DFT results

According to r2SCAN, Sm2CoGe2 [C2/m] has a maximum sphere-projected spin moment m$_s$ without 4f moments of 1.40 Bohr magnetons.
At the r2SCAN level, tetragonal BaPr$_2$CoS$_5$ [I4/mcm, tetragonal] shows a maximum sphere-projected spin moment m$_s$ without 4f moments of 2.26 Bohr magnetons.
According to r2SCAN, orthorhombic DyCoSn [Pnma, orthorhombic] has a maximum sphere-projected spin moment m$_s$ without 4f moments of 1.62 Bohr magnetons, an average spin splitting in the highest 1 eV of occupied states of 0.045 eV, an average spin splitting in the lowest 1 eV of unoccupied states of 0.064 eV and a stabilization energy of the best altermagnetic state over the best competing magnetic state of 13 meV per magnetic atom.
At the r2SCAN+U level, orthorhombic SrHo$_2$CuO$_5$ [Pnma, orthorhombic] shows a maximum sphere-projected spin moment m$_s$ without 4f moments of 0.66 Bohr magnetons and a stabilization energy of the best altermagnetic state over the best competing magnetic state of -1.7 meV per magnetic atom.
According to r2SCAN, orthorhombic Tb$_3$Co$_2$Ge$_3$ [Cmcm, orthorhombic] has a maximum sphere-projected spin moment m$_s$ without 4f moments of 1.33 Bohr magnetons and a stabilization energy of the best altermagnetic state over the best competing magnetic state of -45 meV per magnetic atom.
At the r2SCAN+U level, tetragonal BaErMn$_2$O$_5$ [P4/nmm, tetragonal] shows a maximum sphere-projected spin moment m$_s$ without 4f moments of 3.88 Bohr magnetons.
At the r2SCAN+U level, BaNdMn2O5 [P4/mmm] shows a maximum sphere-projected spin moment m$_s$ without 4f moments of 3.69 Bohr magnetons.
According to r2SCAN, monoclinic Sm$_4$Fe$_3$B$_6$ [C2/m, monoclinic] has a maximum sphere-projected spin moment m$_s$ without 4f moments of 3.05 Bohr magnetons.
At the r2SCAN level, hexagonal TmMn$_6$Ge$_6$ [P6/mmm, hexagonal] shows a maximum sphere-projected spin moment m$_s$ without 4f moments of 2.44 Bohr magnetons and a stabilization energy of the best altermagnetic state over the best competing magnetic state of -181 meV per magnetic atom.
At the r2SCAN level, SmRu2 [P63/mmc] shows a maximum sphere-projected spin moment m$_s$ without 4f moments of 0.40 Bohr magnetons.
According to r2SCAN, Ba3SmRu2O9 [P63/mmc] has a maximum sphere-projected spin moment m$_s$ without 4f moments of 1.35 Bohr magnetons and a stabilization energy of the best altermagnetic state over the best competing magnetic state of -94 meV per magnetic atom.
At the r2SCAN+U level, tetragonal Ba$_5$Nd$_8$Mn$_4$O$_{21}$ [I4/m, tetragonal] shows a maximum sphere-projected spin moment m$_s$ without 4f moments of 3.99 Bohr magnetons and a stabilization energy of the best altermagnetic state over the best competing magnetic state of -0.6 meV per magnetic atom.